{"compound": "a-GaZnO (Ga:Zn = 1:5)", "system": "Zn atom (bonded to 4 O; 3.90 Å from the defect) at interstitial H (charge -1; as H on metal; nearest metals Zn at 1.7 Å, Zn at 1.7 Å, Ga at 2.9 Å, Zn at 3.2 Å and Zn at 3.2 Å)", "method": "r²SCAN", "remark": "such values missed their lab check; a learned potential made the glass; usually not the lowest form at this charge", "⁶⁷Zn NQCC (C_Q) [MHz]": -14.6, "asymmetry parameter η of the electric field gradient tensor": 0.63}
{"compound": "amorphous multicomponent oxide with In, Ga and Zn cations in a mole ratio of 1:3:2", "system": "Zn atom (bonded to 4 O; 2.41 Å from the defect) at interstitial H (charge -1; as H on metal; nearest metals Ga at 1.6 Å, Zn at 2.3 Å, Zn at 2.4 Å, Ga at 2.7 Å and Zn at 3.1 Å)", "method": "LAK on r2SCAN geometries", "remark": "such values missed their lab check; a learned potential made the glass; usually not the lowest form at this charge", "⁶⁷Zn NQCC (C_Q) [MHz]": -22.0}
{"compound": "a-InZnO (In:Zn = 1:3)", "system": "Zn atom (bonded to 4 O at 1.92 to 2.00 Å), melt-quench model no. 5, without defects", "method": "LAK on r2SCAN geometries", "remark": "such values missed their lab check; a learned potential made the glass", "⁶⁷Zn NQCC (C_Q) [MHz]": -15.1}
{"compound": "amorphous In-Zn oxide (In:Zn = 1:5)", "system": "Zn atom (neighbours O at 1.92, 1.95 and 1.98 Å; H at 1.76 Å; nearest metal Zn at 2.73 Å; 1.76 Å from the defect) at an O vacancy holding one H (charge +1; as H on metal; the missing O was bonded to 4 Zn; nearest metals Zn at 1.9 Å, Zn at 2.0 Å, Zn at 2.0 Å, Zn at 2.6 Å and In at 3.0 Å)", "method": "LAK on r2SCAN geometries", "remark": "such values missed their lab check; a learned potential made the glass", "⁶⁷Zn NQCC (C_Q) [MHz]": 18.8, "asymmetry parameter η of the electric field gradient tensor": 0.23}
{"compound": "amorphous Ga-Zn oxide (Ga:Zn = 1:2)", "system": "Zn atom (bonded to 4 O; 3.87 Å from the defect) at an O vacancy (charge +2; the missing O was bonded to 1 Ga and 3 Zn; nearest metals Zn at 2.1 Å, Zn at 2.3 Å, Zn at 2.5 Å, Ga at 3.1 Å and Zn at 3.3 Å)", "method": "LAK on r2SCAN geometries", "remark": "such values missed their lab check; a learned potential made the glass; includes a lasting rearrangement of the glass", "⁶⁷Zn NQCC (C_Q) [MHz]": 23.6}
{"compound": "a-InZnO (In:Zn = 1:2)", "system": "Zn atom (bonded to 5 O at 1.97 to 2.20 Å), melt-quench model no. 6, without defects", "method": "LAK on r2SCAN geometries", "remark": "such values missed their lab check; a learned potential made the glass", "⁶⁷Zn NQCC (C_Q) [MHz]": 11.7}
{"compound": "amorphous multicomponent oxide with In, Ga and Zn cations in a mole ratio of 2:1:3", "system": "Zn atom (bonded to 4 O at 1.97 to 2.00 Å), melt-quench model no. 4, without defects", "method": "LAK on r2SCAN geometries", "remark": "such values missed their lab check; a learned potential made the glass", "⁶⁷Zn NQCC (C_Q) [MHz]": -9.7}
{"compound": "amorphous Ga-Zn oxide (Ga:Zn = 1:1)", "system": "Zn atom (bonded to 4 O at 1.94 to 2.17 Å), defect-free, quenched sample 8", "method": "LAK on r2SCAN geometries", "remark": "such values missed their lab check; a learned potential made the glass", "⁶⁷Zn NQCC (C_Q) [MHz]": 22.5}
{"compound": "amorphous multicomponent oxide with In, Ga and Zn cations in a mole ratio of 1:1:2", "system": "Zn atom (neighbours O at 1.92, 1.96, 2.06 and 2.09 Å; nearest metal Zn at 2.95 Å; 2.49 Å from the defect) at interstitial H (charge +1; as a hydroxyl; nearest metals Zn at 2.4 Å, Zn at 2.4 Å, Zn at 2.5 Å, In at 2.7 Å and Zn at 2.8 Å)", "method": "r²SCAN", "remark": "such values missed their lab check; a learned potential made the glass; includes a lasting rearrangement of the glass", "⁶⁷Zn NQCC (C_Q) [MHz]": -21.2, "asymmetry parameter η of the electric field gradient tensor": 0.69}
{"compound": "a-InZnO (In:Zn = 5:1)", "system": "Zn atom (bonded to 4 O; 2.29 Å from the defect) at an O vacancy (charge +2; the missing O was bonded to 1 In and 2 Zn; nearest metals In at 2.2 Å, Zn at 2.3 Å, Zn at 2.5 Å, In at 3.2 Å and In at 3.7 Å)", "method": "LAK on r2SCAN geometries", "remark": "such values missed their lab check; a learned potential made the glass", "⁶⁷Zn NQCC (C_Q) [MHz]": 39.9}
{"compound": "amorphous multicomponent oxide with In, Ga and Zn cations in a mole ratio of 5:1:6", "system": "Zn atom (bonded to 5 O; to 4 O without the defect; 2.34 Å from the defect) at an O vacancy with one H 3.7 Å away (charge -1; as H on metal; the missing O was bonded to 2 In and 2 Zn; the metals nearest to the vacant site are Zn at 1.8 Å, In at 2.0 Å, Zn at 2.3 Å, In at 2.7 Å and In at 3.4 Å)", "method": "LAK on r2SCAN geometries", "remark": "such values missed their lab check; a learned potential made the glass; it may ionize in a larger cell; metals trap two of the electrons, and in HSE06 such forms are almost never as stable as charge +1", "⁶⁷Zn NQCC (C_Q) [MHz]": 34.3}
{"compound": "amorphous Ga-Zn oxide (Ga:Zn = 2:1)", "system": "Zn atom (bonded to 4 O; 3.76 Å from the defect) at an O vacancy (charge 0; the missing O was bonded to 2 Ga and 2 Zn; nearest metals Zn at 2.1 Å, Ga at 2.2 Å, Ga at 2.2 Å, Zn at 2.3 Å and Ga at 3.5 Å)", "method": "LAK on r2SCAN geometries", "remark": "such values missed their lab check; a learned potential made the glass", "⁶⁷Zn NQCC (C_Q) [MHz]": -23.5}
{"compound": "amorphous multicomponent oxide with In, Ga and Zn cations in a mole ratio of 1:3:6", "system": "Zn atom (bonded to 3 O and 1 H; to 4 O without the defect; 1.68 Å from the defect) at an O vacancy holding one H (charge +1; as H on metal; the missing O was bonded to 1 In, 1 Ga and 2 Zn; nearest metals Zn at 1.9 Å, Zn at 2.0 Å, Ga at 2.4 Å, In at 2.4 Å and Zn at 2.9 Å)", "method": "LAK on r2SCAN geometries", "remark": "such values missed their lab check; a learned potential made the glass", "⁶⁷Zn NQCC (C_Q) [MHz]": -17.1}
{"compound": "a-InZnO (In:Zn = 2:1)", "system": "Zn atom (bonded to 5 O; to 4 O without the defect; 3.44 Å from the defect) at an O vacancy holding one H (charge +1; as H on metal; the missing O was bonded to 3 In; nearest metals In at 1.7 Å, In at 2.0 Å, In at 3.3 Å, Zn at 3.5 Å and In at 3.6 Å)", "method": "LAK on r2SCAN geometries", "remark": "such values missed their lab check; a learned potential made the glass; includes a lasting rearrangement of the glass", "⁶⁷Zn NQCC (C_Q) [MHz]": -16.9}